First-principles data

When VCoPt (Imm2) is calculated with r2SCAN meta-GGA, the bulk elastic modulus is 211 GPa.